Simulation summary

Q: What does r²SCAN-D4//ωB97X-D3(BJ) give for the dissociative (e,2e) ionization of gas-phase GaF(OH)2 to OH⁺ and neutral GaF(OH) (remark: not checked against measurements)?
A: The thermodynamic threshold energy at 0 K is 17.10 eV.

Q: What does optB88-vdW//rev-vdW-DF2 give for the reaction SiCl3N(CH3)2* → N(CH3)2* + SiCl3* on Si-terminated hexagonal MoSi2(10-11) (remark: not checked against measurements)?
A: The ΔE_rxn (species adsorbed separately) is -0.40 eV.

Task: estimate the PBEsol result for a rutile TiO2/SnO2 (001) superlattice (1 and 3 cation planes in turn, stress-free, space group Cmmm, the ideal rutile cell's axes a ≤ b, single domain at 0 K and fixed strain) (remark: the same calculation in r2SCAN+rVV10 missed its lab check; undoped rutile TiO2 comes out much too soft).
Answer: lowest principal static k-value 19.9, intermediate principal value of the static permittivity tensor 21.4 and static dielectric constant ε_s (largest principal component) 24.1

Task: estimate the LAK on r²SCAN geometries result for a Ga atom (bonded to 4 O; 3.31 Å from the defect) at interstitial H (charge -1; as H on metal; nearest metals Ga at 1.6 Å, Ga at 2.1 Å, Ga at 2.9 Å, Zn at 3.1 Å and Zn at 3.2 Å) in amorphous gallium-zinc oxide (2:1 Ga:Zn) (remark: such values missed their lab check; a learned potential made the glass; usually not the lowest form at this charge; includes a lasting rearrangement of the glass).
Answer: C_Q(⁷¹Ga) 16.7 MHz

Task: estimate the transition-state theory on PBEsol result for a Cu adatom on Cl-covered Cu(100) (θ = 0.25 ML) (remark: not checked against measurements; the added element's arrangement is assumed; the prefactor is assumed, and may be tenfold off).
Answer: rate constant k_hop(25 °C) per path, easiest direction 9.1e+07 s⁻¹, rate constant k_hop(100 °C) per path, easiest direction 1.1e+09 s⁻¹, rate constant k_hop(250 °C) per path, easiest direction 1.9e+10 s⁻¹ and rate constant k_hop(400 °C) per path, easiest direction 1e+11 s⁻¹

Task: estimate the PBEsol on HSE06 geometries result for the B_Si defect in HfO4Si (space group No. 141) (charge 0, spin 1/2, about Cs symmetry, nucleus: Hf with 8 O at 2.11 to 2.33 Å, 3.94 Å from the atom with the most spin).
Answer: spin density integrated over the atom's Voronoi cell -0.003 electrons

Q: What does r²SCAN give for the bcc Mo(001) / Si-terminated fluorite CoSi2(001) junction (written bottom/top, 13:9 surface unit cells matched, mismatch strain up to 0.4%, each crystal twisted by 34° from the previous one (close-packed rows)) (remark: an idealized interface)?
A: The electrons lost per unit area by the lower Mo (Bader analysis, negative if gained) is 1.8 e/nm² and the net Bader charge per area of the upper CoSi2 is -1.8 e/nm².

Task: estimate the ωB97M-V//PBE0-D3(BJ) result for gaseous Fe(Me-amd)3 (Me-amd: N,N'-dimethylacetamidinato) (remark: a ground state's spin is unsure).
Answer: energy of the doublet relative to the sextet 0.7 kJ/mol and energy of the quartet relative to the sextet 37.0 kJ/mol

Task: estimate the PBEsol result for the band of the symmetric N-H stretch of weakly hydrogen-bonded NH2 bonded to Si (the higher in wavenumber of 2 such; 4 modes per cell) on α-cristobalite SiO2(101) with a surface NH2 density of 4.9 nm⁻² (cell area 1.6 nm²) (remark: such values missed their lab check in r2SCAN+rVV10; one of several forms of this termination).
Answer: intensity-weighted mean harmonic frequency 3286 cm^-1

Task: estimate the HSE06 result for the Zn_i defect in cubic AsB (space group No. 216) (remark: a lower state may be missing; a further charge may be stable; this method missed its lab check).
Answer: most positive thermodynamically stable charge state 2 e and q_min (lowest stable charge state) 0.00 e

Task: estimate the transition-state theory on rev-vdW-DF2//r²SCAN+rVV10 result for the reaction Ru(C5H5)* + H2 → RuH* + CpH on amorphous Si3N4 with 4.3 NH2 and 4.3 NH per nm², carrying the product of N-H* + RuCp2 → N-Ru(C5H5)* + CpH (1.16 nm² cell, gas at 10 Pa) (remark: not checked against measurements; from a constrained structure, not a true saddle; its edge-sharing tetrahedra may be unusually reactive; one patch of a glass that a learned potential made; the reference surface relaxed to a lower form; the slab has a lower form; the surface rearranged as it relaxed; with estimated vibrations).
Answer: decadic logarithm of the rate coefficient in s⁻¹ for reaction out of the adsorbed state at 250 °C 5.9

Q: What does PBEsol give for the band of the bend of CH bonded to two C (mixed with the C-C stretch of CH bonded to two C; the highest in wavenumber of 9 such; one mode per cell) at the reacting site after the step OH* + aniline → NHPh* + H2O on hydroxylated monoclinic HfO2(-111), with 2.3 terminal OH and 2.3 bridging OH per nm² (1.3 nm² cell) (remark: not checked against measurements; the product may have lower forms)?
A: The IR intensity per cell with the field normal to the surface is 30 km/mol.

Task: estimate the r²SCAN-D4//ωB97X-D3(BJ) result for the dissociative (e,2e) ionization of gas-phase C2H3F to CH2⁺ and neutral CHF (parent molecule: fluoroethylene).
Answer: thermodynamic threshold energy at 0 K 17.37 eV

Task: estimate the CCSD(T)//ωB97X-D3(BJ) result for the gas-phase dissociative ionization e⁻ + PH2(SMe) → PH(SMe) + H⁺ + 2 e⁻ (remark: not checked against measurements).
Answer: thermodynamic threshold energy at 0 K 16.73 eV

Q: What does BEEF-vdW on rescaled rev-vdW-DF2 geometries give for one Al atom filling a monovacancy 4.0 Å beneath the Rh(110) surface (remark: the same calculation in rev-vdW-DF2 missed its lab check on pure metals)?
A: The E_sub (Al replacing Rh, solid Al and Rh as references) is -1.97 eV.

Q: What does LAK on r²SCAN geometries give for a Zn atom (neighbours O at 1.87, 1.93 and 2.12 Å; nearest metal In at 2.90 Å; 2.32 Å from the defect) at an O vacancy holding one H (charge 0; as H on metal; the missing O was bonded to 2 In and 2 Zn; nearest metals In at 2.0 Å, Zn at 2.1 Å, In at 2.2 Å, Zn at 2.3 Å and Zn at 3.0 Å) in amorphous indium-zinc oxide (1:1 In:Zn) (remark: not checked against measurements; a learned potential made the glass; it may ionize in a larger cell; the isotropic part lacks core polarization; this form is never the stable one in HSE06)?
A: The isotropic ⁶⁷Zn hyperfine coupling constant is 109 MHz, the ⁶⁷Zn HFC tensor principal value of least magnitude is 97.0 MHz, the principal ⁶⁷Zn hyperfine coupling constant of intermediate magnitude is 103 MHz and the largest-magnitude ⁶⁷Zn A-tensor principal component is 127 MHz.

Q: What does ωB97M-V//ωB97X-D3(BJ) give for the gas-phase dissociation CMe2⁻ → CMe + CH3⁻ (remark: not checked against measurements)?
A: The D(0 K) is 3.71 eV.

Task: estimate the HSE06 on r²SCAN+rVV10 geometries result for h-BN-like Al0.75Sc0.25N with 16.7% La substitution on the cation sublattice, layers constrained to be planar (wz (0001) in-plane lattice, ε_∥ = +2%, 1 SQS, Al28Sc12La8N48) (remark: not checked against measurements).
Answer: energy relative to the wurtzite film 222.8 meV per formula unit

Q: What does PBEsol (partly with r²SCAN force constants) + T-matrix and Boltzmann transport give for the Ga_C defect in 3C-CSi (q = -1, without phonon-carrier scattering) (remark: the same calculation in r2SCAN missed its lab check on dopants that give free carriers; the defect's scattering is probably a little low; may not be converged in the phonon mesh; rough, as it's largely extrapolated to long waves)?
A: The phonon thermal conductivity at 300 K and a defect density of 1 × 10²¹ cm⁻³ is 72.5 W/m·K.

Q: What does HSE06-D3(BJ)//r²SCAN+rVV10 give for the reaction Mo(CO)6 → Mo(CO)5* + CO on Si(100)-(2×1), with one Cl on each dimer atom (1.18 nm² cell) (remark: r2SCAN+rVV10 missed its lab check on barriers)?
A: The E_TS − E_IS, with the adsorbed state as initial state (IS) is 1.50 eV and the energy of the transition state with respect to the separated reactants is 1.12 eV.

Task: estimate the harmonic transition-state theory on r²SCAN+rVV10//rev-vdW-DF2 result for the reaction CHCHCHCH* + O* → CHCHCHC* + OH* on Mo(110) (remark: the same calculation in rev-vdW-DF2 missed its lab check on barriers).
Answer: log10(k_f/s⁻¹) at 200 °C, per site at unit coverages -0.1, log10(k_f/s⁻¹) at 300 °C, per site at unit coverages 2.2, log10(k_f/s⁻¹) at 400 °C, per site at unit coverages 3.8 and log10 of the reverse rate constant in s⁻¹ at 300 °C, per site at unit coverages 8.8

Task: estimate the B2GP-PLYP-D3(BJ)//ωB97X-D3(BJ) result for the gas-phase dissociative electron attachment e⁻ + SnCl3(OEt) → SnCl3 + OEt⁻ (remark: not checked against measurements).
Answer: thermodynamic threshold energy at 0 K 1.50 eV

Q: What does PBEsol + Landauer transport give for the Σ9 (111)/(-1-15)[1-10] asymmetric tilt grain boundary in bcc Ta (remark: the same calculation in r2SCAN missed its lab check; may depend on the cell's size)?
A: The areal resistance is 1.01 fΩ m², the mean electron reflectance with the (111) grain as the incident side is 64.0 %, the mean electron reflectance with the (-1-15) grain as the incident side is 64.9 % and the ballistic Landauer conductance per unit area is 0.6355 ×10¹⁵ S/m².

Q: What does LDA give for polar orthorhombic (space group No. 29) Hf0.5Zr0.5O2 with Mg on 3.12% of cation sites, compensating V_O on 1.56% and uncompensated V_O on 3.12% of O sites (fully relaxed, one Zr16Hf15MgO61 special quasirandom structure (SQS), single-domain, x_1 along the long axis and x_3 along P, with P referenced to fluorite) (remark: not checked against measurements)?
A: The piezoelectric strain constant d33 is -3.6 pm/V, the piezoelectric strain constant d31 is 0.5 pm/V, the piezoelectric strain constant d32 is -2.0 pm/V, the piezoelectric strain constant d15 is 0.5 pm/V, the piezoelectric strain constant d24 is 12.0 pm/V and the effective thin-film piezoelectric constant d33,f, clamped in plane, along c is -4.17 pm/V.